transition-state theory on rev-vdW-DF2//r2SCAN+rVV10 predicts that the reaction [C2H3O2]* + MoCl5 → Cl* + [C2H3O2]MoCl4* at a full inhibitor layer of acetic acid (bound by AcOH + OH* → C2H3O2* + H2O; 3.8 per nm²), less one molecule per cell, on Ru(0001) surface covered by disordered RuO2 with 3.8 OH/nm² (Ru native-oxide model) (1.57 nm² supercell, gas pressure 10 Pa) (remark: not checked against measurements; its electronic state is in doubt; one patch of a glass that a learned potential made; the reference layer relaxed to a lower form; with estimated vibrations) has a log₁₀ of the forward reaction rate per surface site (s⁻¹) at 400 °C, back reaction ignored of 4.1.
r2SCAN meta-GGA predicts that hydrogen interstitial (H_i) in a-In-Ga-Zn-O with In:Ga:Zn = 5:1:6 (site average, O bonded to 2×In + 1×Ga) (remark: a learned potential made the glass; not checked against measurements) has a relative site energy versus the average O site (q = +1) of -0.02 eV.
r2SCAN-D4/SMD//B3LYP-D4 gives the aqueous cleavage of the Si-N bond of SiF2-NH in the ring SiF2NH(SiH2NH)2 (a cluster model of silicon nitride) by HF (3 further explicit waters, etchant at 1 mol/L, associative path) (remark: this method missed its lab check) a Gibbs free energy of association of the separated reactants into the reactant complex at 25 °C of 28.4 kJ/mol, a free energy of TS1 (Si–F formation with H transfer) relative to the isolated reactants at 25 °C of 45.5 kJ/mol, a ΔG(INT1, adduct) at 25 °C relative to separated reactants of 13.4 kJ/mol, a ΔG‡ of TS2 (2 H transfers) measured from the separated reactants at 25 °C of 23.0 kJ/mol, a G(INT2, adduct) − G(separated reactants) at 25 °C of -14.4 kJ/mol and a relative Gibbs energy of the third transition state (Si-O bond formation, 25 °C, separated reactants = 0) of 9.4 kJ/mol.
PBE0-D3(BJ)//ωB97X-D3(BJ) gives the vapor-phase abstraction reaction of MoOF4 with hydrogen atoms producing MoOF3 and HF (remark: the same calculation in ωB97M-V missed its lab check on transition metals' reaction enthalpies) a reaction enthalpy ΔHr (298 K) of -129.1 kJ/mol.
ωB97M-V//ωB97X-D3(BJ) gives e + GeH2(C2H3) → GeH2⁻ + C2H3 (dissociative attachment, gas phase) (remark: not checked against measurements) a thermochemical threshold at 0 K of 1.48 eV.
HSE06-D3(BJ)//r2SCAN+rVV10 with a ωB97M-V cluster correction gives the etch step (*N)2(*NH)Si(OH) + HF(g) → (*N)2SiF(OH)···*NH2 (HF adding across the Si-N back bond (to *NH), with a neighbouring group of the surface as the proton's relay) on β-Si3N4(0001) slab capped with 6.0 OH/nm² and 6.0 NH/nm² (in-plane cell area of 1.50 nm²) (remark: not checked against measurements; the surface is metastable, as it has a lower form) an E_ads of the reactant (negative if bound) of -0.43 eV and a ΔE (separated reactants → product) of 0.44 eV.
ωB97M(2)//PBE0-D3(BJ) predicts that the gas-phase reaction TaCl5 → TaCl4 + Cl has a heat of reaction, ΔH, at 298 K of 351.8 kJ/mol.
PBEsol ΔSCF on HSE06 geometries predicts that a Si atom (bonded to 2 N at 1.65 to 1.77 Å and 2 Si at 2.38 to 2.40 Å; 1.6 Å from the defect's centre; 1.0 Å into the Si from the interface) at an N dangling bond (backed by two Si) (charge -1; 0.3 Å into the amorphous Si3N4 from the interface) in a stack of Si3N4/Si(001) (remark: atoms' shifts narrowly missed their lab check; one small model of the interface; the frozen core made Si's shifts 12% too large in test molecules) has a Si 2p core-level shift relative to the same atom in the defect-free structure of -0.91 eV, an initial-state contribution to the Si 2p core-level shift relative to the same atom without the defect of -0.94 eV and a contribution of final-state screening to the silicon 2p XPS shift compared with the same atom without the defect of 0.03 eV.